When C_N in K₂N₂F [P1̄, No. 2] (substitution level 1/14) is calculated with DFT-HSE06, the density of states within about 0.4 eV of the Fermi level is 0.261 states/eV per atom. We ran DFT-PBEsol on neutral Al_Cu in V₂CuAl [P4/mmm, No. 123] (supercell of 32 atoms) and found that its density of states within about 0.4 eV of the Fermi level is 0.758 states/eV per atom.